Calculated properties

With DFT-PBEsol, we obtain for InAuSb2 (space group No. 156) (remark: without LO-TO splitting) a highest phonon wavenumber at q = 0 (without LO–TO splitting) of 172 cm-1. Calculations on MnTiO4 (space group Cmmm) with MACE-MPA-0 (machine-learned potential) (remark: not the ground state; without LO-TO splitting) yield a highest phonon wavenumber at q = 0 (without LO–TO splitting) of 689 cm-1. With PET-OMat-S (machine-learned potential), we obtain for PtNi2GeSi2 (space group Pm) (remark: without LO-TO splitting) a highest phonon wavenumber at q = 0 (without LO–TO splitting) of 385 cm-1. Calculations on YAg2 (space group No. 191) (cell parameters taken from YGa2) with MACE-MPA-0 (machine-learned potential) (remark: without LO-TO splitting) yield a highest phonon wavenumber at q = 0 (without LO–TO splitting) of 295 cm-1.